With DFT-PBEsol, we obtain for interstitial B at the (112)[1-10] symmetric tilt grain boundary in θ-CuAl2 (1.21 solute atoms per nm²) (remark: not checked against measurements; may include another fault beside the boundary; a lower structure may exist; the solute's site lies off the boundary plane; the functionals disagree on the sign) a segregation energy from the same sort of site in bulk CuAl₂ (negative if bound) at the most stable site of -0.04 eV.